- BaO in P42/mnm: MACE-MPA-0 (machine-learned potential) E_form -2.57 eV/atom; vs measured: BaO (Fm-3m): formation enthalpy -554 kJ/mol (298 K)